DFT results

[DFT-HSE06] HfSiO4 (space group I41/amd), Cd on Si's site: r_min(Cd–O), charge state q = +2 = 2.00 Å, Cd off-site displacement, q = +2 = 1.68 Å, r_min(Cd–O), charge state q = +1 = 1.98 Å, Cd off-site displacement, q = +1 = 1.37 Å, r_min(Cd–O), charge state q = -1 = 1.91 Å, Cd off-site displacement, q = -1 = 0.49 Å